Calculated properties

At the r²SCAN shifted to the HSE06 gap + SOC level, TlBiMgBr6 (thallium bismuth magnesium bromide) (space group P-31c) shows a calculated absorption threshold measured from the band-gap energy of 0.01 eV, a lowest photon energy with direct absorption coefficient α_dir ≥ 10 μm⁻¹ of 3.04 eV, a direct-transition absorption coefficient α(589 nm) of 0.00 per μm and a η_max of an ideal 0.5 μm thick solar cell (direct transitions only) of 8.8 %.
According to r²SCAN shifted to the HSE06 gap, CaPtH3 (space group C2/c) has a calculated absorption threshold measured from the band-gap energy of 0.08 eV, a lowest photon energy with direct absorption coefficient α_dir ≥ 10 μm⁻¹ of 2.48 eV, a direct-transition absorption coefficient α(589 nm) of 0.00 per μm and a η_max of an ideal 0.5 μm thick solar cell (direct transitions only) of 17.8 %.
According to r²SCAN+U shifted to the HSE06 gap, CaV4O10 (space group Pmm2) has a calculated absorption threshold measured from the band-gap energy of 0.05 eV, a lowest photon energy with direct absorption coefficient α_dir ≥ 10 μm⁻¹ of 4.17 eV, a direct-transition absorption coefficient α(589 nm) of 2.1 per μm and a η_max of an ideal 0.5 μm thick solar cell (direct transitions only) of 10.6 %.
At the r²SCAN shifted to the HSE06 gap level, Na2LiGaAs2 (sodium lithium gallium arsenide) (space group Cmce) shows a calculated absorption threshold measured from the band-gap energy of 0.12 eV, a lowest photon energy with direct absorption coefficient α_dir ≥ 10 μm⁻¹ of 2.37 eV, a direct-transition absorption coefficient α(589 nm) of 4.9 per μm and a η_max of an ideal 0.5 μm thick solar cell (direct transitions only) of 27.4 %.
At the r²SCAN+rVV10 shifted to the HSE06 gap level, Rb4AuOBr (space group I4mm) shows a calculated absorption threshold measured from the band-gap energy of 0.10 eV, a lowest photon energy with direct absorption coefficient α_dir ≥ 10 μm⁻¹ of 3.41 eV, a direct-transition absorption coefficient α(589 nm) of 1.4 per μm and a η_max of an ideal 0.5 μm thick solar cell (direct transitions only) of 24.0 %.
At the r²SCAN shifted to the HSE06 gap + SOC level, Sr4NpN5 (strontium neptunium nitride) (space group I4) shows a calculated absorption threshold measured from the band-gap energy of 0.23 eV, a lowest photon energy with direct absorption coefficient α_dir ≥ 10 μm⁻¹ of 3.15 eV, a direct-transition absorption coefficient α(589 nm) of 0.00 per μm and a η_max of an ideal 0.5 μm thick solar cell (direct transitions only) of 14.9 %.
According to r²SCAN+rVV10 shifted to the HSE06 gap, CuIn5Se4S4 (space group P-42m) has a calculated absorption threshold measured from the band-gap energy of 0.04 eV, a lowest photon energy with direct absorption coefficient α_dir ≥ 10 μm⁻¹ of 2.78 eV, a direct-transition absorption coefficient α(589 nm) of 4.4 per μm and a η_max of an ideal 0.5 μm thick solar cell (direct transitions only) of 31.8 %.
At the r²SCAN+U+rVV10 shifted to the HSE06 gap level, Cs2VIBr5 (space group I4mm) shows a calculated absorption threshold measured from the band-gap energy of 0.26 eV, a lowest photon energy with direct absorption coefficient α_dir ≥ 10 μm⁻¹ of 1.76 eV, a direct-transition absorption coefficient α(589 nm) of 6.8 per μm and a η_max of an ideal 0.5 μm thick solar cell (direct transitions only) of 25.5 %.
At the r²SCAN shifted to the HSE06 gap level, Na2CeNpS4 (sodium cerium neptunium sulfide) (space group P2/m) shows a calculated absorption threshold measured from the band-gap energy of 0.16 eV, a lowest photon energy with direct absorption coefficient α_dir ≥ 10 μm⁻¹ of 2.76 eV, a direct-transition absorption coefficient α(589 nm) of 0.052 per μm and a η_max of an ideal 0.5 μm thick solar cell (direct transitions only) of 14.5 %.
At the r²SCAN+U+rVV10 shifted to the HSE06 gap level, ordered Cs0.5Rb0.5CoBr4 (space group P-1) shows a calculated absorption threshold measured from the band-gap energy of 0.03 eV, a lowest photon energy with direct absorption coefficient α_dir ≥ 10 μm⁻¹ of 2.28 eV, a direct-transition absorption coefficient α(589 nm) of 0.00 per μm and a η_max of an ideal 0.5 μm thick solar cell (direct transitions only) of 17.8 %.
At the r²SCAN+rVV10 shifted to the HSE06 gap level, Fr2CeAg2Te4 (francium cerium silver telluride) (space group C2/m) shows a calculated absorption threshold measured from the band-gap energy of 0.36 eV, a lowest photon energy with direct absorption coefficient α_dir ≥ 10 μm⁻¹ of 1.64 eV, a direct-transition absorption coefficient α(589 nm) of 23 per μm and a η_max of an ideal 0.5 μm thick solar cell (direct transitions only) of 16.8 %.
At the r²SCAN shifted to the HSE06 gap level, Ca2N2Se (space group P-1) shows a calculated absorption threshold measured from the band-gap energy of 0.13 eV, a lowest photon energy with direct absorption coefficient α_dir ≥ 10 μm⁻¹ of 2.08 eV and a η_max of an ideal 0.5 μm thick solar cell (direct transitions only) of 24.0 %.
According to r²SCAN shifted to the HSE06 gap, AgCd2(BO3)2 (space group P-1) has a calculated absorption threshold measured from the band-gap energy of 0.14 eV, a lowest photon energy with direct absorption coefficient α_dir ≥ 10 μm⁻¹ of 2.09 eV and a η_max of an ideal 0.5 μm thick solar cell (direct transitions only) of 11.4 %.
At the r²SCAN+rVV10 shifted to the HSE06 gap level, K3CeBi3S8 (potassium cerium bismuth sulfide) (space group R-3m) shows a calculated absorption threshold measured from the band-gap energy of 0.28 eV, a lowest photon energy with direct absorption coefficient α_dir ≥ 10 μm⁻¹ of 3.22 eV, a direct-transition absorption coefficient α(589 nm) of 0.00 per μm and a η_max of an ideal 0.5 μm thick solar cell (direct transitions only) of 11.5 %.
At the r²SCAN shifted to the HSE06 gap + SOC level, bismuth(III) selenide (Bi2Se3) (space group R-3c) shows a calculated absorption threshold measured from the band-gap energy of 0.29 eV, a lowest photon energy with direct absorption coefficient α_dir ≥ 10 μm⁻¹ of 1.35 eV, a direct-transition absorption coefficient α(589 nm) of 69 per μm and a η_max of an ideal 0.5 μm thick solar cell (direct transitions only) of 13.8 %.
At the r²SCAN+rVV10 shifted to the HSE06 gap level, NaTlSnBr6 (sodium thallium tin bromide) (space group P-31c) shows a calculated absorption threshold measured from the band-gap energy of 0.10 eV, a lowest photon energy with direct absorption coefficient α_dir ≥ 10 μm⁻¹ of 2.55 eV, a direct-transition absorption coefficient α(589 nm) of 0.00 per μm and a η_max of an ideal 0.5 μm thick solar cell (direct transitions only) of 13.5 %.
According to r²SCAN+rVV10 shifted to the HSE06 gap, CsLiCeBr6 (space group P-31c) has a calculated absorption threshold measured from the band-gap energy of 0.16 eV, a lowest photon energy with direct absorption coefficient α_dir ≥ 10 μm⁻¹ of 2.88 eV, a direct-transition absorption coefficient α(589 nm) of 0.00 per μm and a η_max of an ideal 0.5 μm thick solar cell (direct transitions only) of 6.7 %.
At the r²SCAN shifted to the HSE06 gap + SOC level, ReAlSi (rhenium aluminum silicide) (space group P4/nmm) shows a calculated absorption threshold measured from the band-gap energy of 0.49 eV, a lowest photon energy with direct absorption coefficient α_dir ≥ 10 μm⁻¹ of 2.45 eV, a direct-transition absorption coefficient α(589 nm) of 7.3 per μm and a η_max of an ideal 0.5 μm thick solar cell (direct transitions only) of 18.7 %.
At the r²SCAN+rVV10 shifted to the HSE06 gap level, NaGeVSe3 (space group P21/m) shows a calculated absorption threshold measured from the band-gap energy of 0.19 eV, a lowest photon energy with direct absorption coefficient α_dir ≥ 10 μm⁻¹ of 1.38 eV, a direct-transition absorption coefficient α(589 nm) of 20 per μm and a η_max of an ideal 0.5 μm thick solar cell (direct transitions only) of 0.2 %.
At the r²SCAN+rVV10 shifted to the HSE06 gap level, AlSiSe3 (space group P-31m) shows a calculated absorption threshold measured from the band-gap energy of 0.48 eV, a lowest photon energy with direct absorption coefficient α_dir ≥ 10 μm⁻¹ of 3.32 eV, a direct-transition absorption coefficient α(589 nm) of 0.00 per μm and a η_max of an ideal 0.5 μm thick solar cell (direct transitions only) of 3.7 %.
According to r²SCAN+rVV10 shifted to the HSE06 gap, SrCeAs2 (strontium cerium arsenide) (space group P63/mmc) has a calculated absorption threshold measured from the band-gap energy of 0.28 eV, a lowest photon energy with direct absorption coefficient α_dir ≥ 10 μm⁻¹ of 1.49 eV, a direct-transition absorption coefficient α(589 nm) of 55 per μm and a η_max of an ideal 0.5 μm thick solar cell (direct transitions only) of 25.6 %.
According to r²SCAN+rVV10 shifted to the HSE06 gap, Ga2TeSeS (space group Cc) has a calculated absorption threshold measured from the band-gap energy of 0.12 eV, a lowest photon energy with direct absorption coefficient α_dir ≥ 10 μm⁻¹ of 3.20 eV, a direct-transition absorption coefficient α(589 nm) of 0.00 per μm and a η_max of an ideal 0.5 μm thick solar cell (direct transitions only) of 8.8 %.
At the r²SCAN+rVV10 shifted to the HSE06 gap level, PbPaNS2 (space group P4/nmm) shows a calculated absorption threshold measured from the band-gap energy of 0.36 eV, a lowest photon energy with direct absorption coefficient α_dir ≥ 10 μm⁻¹ of 2.09 eV, a direct-transition absorption coefficient α(589 nm) of 11 per μm and a η_max of an ideal 0.5 μm thick solar cell (direct transitions only) of 23.7 %.
At the r²SCAN shifted to the HSE06 gap level, Eu5Ru2O12 (europium ruthenium oxide) (space group C2/m) shows a calculated absorption threshold measured from the band-gap energy of 0.02 eV, a lowest photon energy with direct absorption coefficient α_dir ≥ 10 μm⁻¹ of 2.25 eV, a direct-transition absorption coefficient α(589 nm) of 0.58 per μm and a η_max of an ideal 0.5 μm thick solar cell (direct transitions only) of 20.0 %.